Compound  Space group  System  Functional  Remark  Result
gaseous WPhCl5  -  name: pentachloro(phenyl)tungsten  ωB97M-V without VV10//ωB97X-D3(BJ)  not checked against measurements  electronic contribution to the mean static polarizability 30.8 Å3
beta-Si3N4  -  complex formed by the O interstitial and a Si antisite on the N site, charge 0, spin 1/2, on the N site with 3 Si at a mean 1.74 Å, about C1 symmetry, nucleus: Si with 4 N at 1.72 to 1.82 Å, 3.0 Å from the atom with the most spin  r2SCAN on HSE06 geometries  this charge is never the stable one; the isotropic part lacks core polarization  isotropic hyperfine interaction with the ²⁹Si nucleus -20.7 MHz; anisotropic ²⁹Si hyperfine constant b (A∥ = a + 2b) -0.70 MHz
the aqueous oxidation of the Ga-As bond of Ga(OH)2(H2O)-AsH2 (a cluster model of GaAs) by H2O2 with H3O⁺  -  3 further explicit waters, etchant at 1 mol/L, its parts already together, multistep oxidation  LC-ωPBE-D3(BJ)/SMD//B3LYP-D4  this method missed its lab check; B3LYP-D4 and ωB97M-V disagree, so the saddle may be misplaced; the metal has fewer neighbors than in many solids, so may react far more easily than its film; the metal may hold too few waters; ωB97M-V's barriers on metals are below measured ones  Gibbs energy of activation at 25 °C taken as the largest increase from the reactants or any preceding minimum 136.4 kJ mol⁻¹; log10 of the per-bond transition state theory rate in s⁻¹ at 25 °C with 1 M preformed etchant complex -11.1
one N atom in Ru(0001) (substitutional site, top surface layer)  -  N relaxes off the site  rev-vdW-DF2  this method missed its lab check on pure metals; metastable, as the impurity lies lower away from the site  ΔE_sub (N from NH3(g) − 3/2 H2(g), Ru to Ru(s)) 1.70 eV; segregation energy E_seg with respect to the same type of site at a depth of 4.2 Å (negative if this site is favoured) -2.40 eV
rock-salt SnP  Fm-3m  r2SCAN structure  r2SCAN+SOC  -  average carrier speed at the Fermi level 14.5 ×10⁵ m/s
the reaction Mo(C6H6)2* → Mo(cyclo[CCHCHCHCHCH])(C6H6)* + H* on Mo(110) precovered with 11.4 O per nm²  -  1.75 nm² cell  harmonic transition-state theory on r2SCAN+rVV10//rev-vdW-DF2  the same calculation in rev-vdW-DF2 missed its lab check on clean surfaces' barriers; includes a transfer of charge that depends on the cell, and is probably overstated; the layer has a lower arrangement that the search missed; the barrier may be too high, as the path starts above the reactants' lowest state; the layer rearranges into a higher form than its reference, and a lower one may exist  log10 kf(200 °C) in s⁻¹ 1.3; log10 kf(300 °C) in s⁻¹ 3.3; log10 kf(400 °C) in s⁻¹ 4.7
freestanding (101)-oriented ZrO2 thin film 8 cation layers thick, cut from the ferroelectric orthorhombic Pca2_1 phase  -  polar axis c, with 1 HCl taken up on each face per 37 Å² cell, faces named by its polarization as cut  r2SCAN+rVV10  not checked against measurements; the film left that phase as it relaxed, and what it became depends on the search  average Bader charge on the cations of cation plane 1, counting from the surface with positive polarization charge 2.62 e; average Bader charge on the cations of cation plane 2, counting from the surface with positive polarization charge 2.68 e; average Bader charge on the cations of cation plane 3, counting from the surface with positive polarization charge 2.68 e; average Bader charge on the cations of cation plane 4, counting from the surface with positive polarization charge 2.68 e; average Bader charge on the cations of cation plane 5, counting from the surface with positive polarization charge 2.68 e; average Bader charge on the cations of cation plane 6, counting from the surface with positive polarization charge 2.68 e
cyclic CH(Si)CHCHCHCH adsorbed on the Si-terminated (10-11) surface of hexagonal MoSi2  -  -  rev-vdW-DF2  this method missed its lab check  formation energy relative to SiH4(g), CH4(g) and H2(g) 4.11 eV
a-In-Zn-O (cation ratio In:Zn = 2:1)  -  O atom (bonded to 4 In at 2.14 to 2.28 Å) (the 2nd highest in coupling of 3 such), defect-free, quenched sample 1  HSE06 on r2SCAN geometries  such values missed their lab check; a learned potential made the glass  C_Q (e²qQ/h) of ¹⁷O -1.56 MHz
θ-CuAl2 symmetric tilt grain boundary (112)[1-10] with substitutional Mn on Cu sites  -  1.21 solute atoms per nm²  LDA  may include another fault beside the boundary; a lower structure may exist; the functionals differ on the solute's moment  magnetic moment at the Mn solute site 0.00 Bohr magnetons
SiH3(NiPr2) precursor or reactant on an unpassivated α-Al2O3(0001) surface  -  coverage 0.73 per nm², intact  r2SCAN+rVV10  at best metastable, as a reacted form is lower in r2SCAN+rVV10  surface deformation energy 0.47 eV; E_def(adsorbate) 0.51 eV; adsorbate-surface interaction energy relative to the deformed fragments -2.90 eV; nonlocal dispersion component of E_ads -0.60 eV
H_i near the a-Al2O3/a-In3GaZn2O8 interface  -  2.8 Å into the amorphous In3GaZn2O8 from interface 1, bonded to 1 O at charge +1, bonded to 1 In + 1 Zn at charge -1, Fermi level at the VBM of amorphous In3GaZn2O8, against H2 molecules  HSE06  one site in one model; its depth differs with its charge; not checked against measurements  formation energy of the defect with charge q = +1 -2.73 eV
amorphous SiO2 with 4.1 OH per 100 Å² of surface  -  reaction O-H* + MoCl5 → O-MoCl4* + HCl at a full inhibitor layer of (3-aminopropyl)triethoxysilane (bound by APTES + H* → SiC7H18NO2* + C2H6O; 1.4 per nm²), 1.45 nm² cell  optB88-vdW//r2SCAN+rVV10  not checked against measurements; one patch of a glass that a learned potential made; the slab has a lower form  reaction energy with the products still adsorbed, referenced to the separated reactants -0.02 eV
LuAgSi  #189  r2SCAN structure  LAK + Boltzmann transport with a constant mean free path  the same calculation in r2SCAN missed its lab check; so anisotropic that a polycrystal's value can lie far from the mean  ordinary Hall effect (OHE) coefficient in a weak a-axis magnetic field at 295 K (negative for electrons) -40.2 ×10⁻¹⁰ m³/C; low-field ordinary RH (295 K, H ∥ c) 67.1 ×10⁻¹⁰ m³/C; orientationally averaged weak-field ordinary Hall coefficient at 295 K -4.41 ×10⁻¹⁰ m³/C
gas-phase dissociative electron attachment e⁻ + GaHMeCl → GaHCl + CH3⁻  -  -  ωB97M-V//ωB97X-D3(BJ)  not checked against measurements  reaction threshold energy from thermochemistry at 0 K 3.15 eV
two-atom system of uncharged Fe and Br in free space  -  lowest electronic state found, head-on collision, by centre-of-mass energy  scalar-relativistic ωB97M-V  not checked against measurements  turning-point distance for a collision energy of 1 eV 1.709 Å; turning-point distance for a collision energy of 3 eV 1.635 Å; turning-point distance for a collision energy of 10 eV 1.477 Å; turning-point distance for a collision energy of 30 eV 1.270 Å; turning-point distance for a collision energy of 100 eV 1.015 Å; turning-point distance for a collision energy of 300 eV 0.794 Å
amorphous Ta2O5 with 4.7×10¹⁴ OH/cm²  -  reaction O-Hf(NEtMe)3* + H2O → O-Hf(NEtMe)2(OH)* + HNEtMe (co-reactant's ligand exchange; following O-H* + Hf(NEtMe)4 → O-Hf(NEtMe)3* + HNEtMe; the grafted Hf is bonded to one O and one OH of the surface), 1.27 nm² cell  ωB97M-V//r2SCAN+rVV10  not checked against measurements; one patch of a glass that a learned potential made  E_ads before reaction (negative = bound) -0.77 eV; ΔE_rxn from the separated reactants to the separated products -0.21 eV; reaction energy for the lowest-energy site found, between separated reactants and separated products -0.62 eV; product-complex energy relative to the separated reactants (products adsorbed, not yet desorbed) -1.27 eV; desorption energy of the gaseous product 1.06 eV
gaseous Mo(O)MeCl  -  name: chloro(methyl)oxomolybdenum  r2SCAN-D4//ωB97X-D3(BJ)  the singlet is spin-contaminated, so the true gap is probably about twice this  singlet–triplet electronic energy gap (ES − ET) 0.24 eV
AlClI2/Al3Ta(110) (Al-terminated)  -  -  optB88-vdW//rev-vdW-DF2  the same calculation in rev-vdW-DF2 missed its lab check on binding energies  harmonic free energy of adsorption at 10 Pa and 200 °C -1.15 eV; harmonic free energy of adsorption at 10 Pa and 300 °C -0.87 eV; harmonic free energy of adsorption at 10 Pa and 400 °C -0.60 eV
lone W adatom on the Mn-alloyed Cu(100) surface, with Mn in 25% of top-layer sites  -  -  PBEsol  the adatom is metastable, as it's lower once it enters or rearranges the surface; functionals disagree on its spin; the added element's arrangement is assumed  energy change for site exchange with a surface atom -0.604 eV
rutile (TiO2)  -  Ge atom occupying a Ti lattice site  DD-RSH-CAM  a charge may not be stable  (2+/+) level relative to the valence band maximum 0.62 eV; (2+/+) level's depth below the conduction band minimum 3.45 eV; (+/0) level relative to the valence band maximum 0.83 eV; (+/0) level's depth below the conduction band minimum 3.24 eV
SiBrI3(ads) → SiBrI2(ads) + I(ads) on Si-terminated C54-phase TiSi2(111)  -  -  RPBE//rev-vdW-DF2  not checked against measurements  reaction energy with each species adsorbed separately -1.02 eV
the gas-phase protolysis WOF4 + HI → WOF3I + HF  -  -  ωB97M-V//ωB97X-D3(BJ)  this method missed its lab check on activation energies  singlet TS enthalpy relative to isolated reactants (T = 298 K) 59.1 kJ mol⁻¹
aqueous [RuF5(H2O)]²⁻  -  octahedral, doublet  ωB97M-V/SMD//B3LYP-D4 with no outer waters  -  ε_HOMO -7.841 eV; orbital energy of the possibly diffuse LUMO 0.783 eV; solvation free energy (continuum model) -957.2 kJ mol⁻¹; electric dipole moment with respect to the center of mass 10.41 D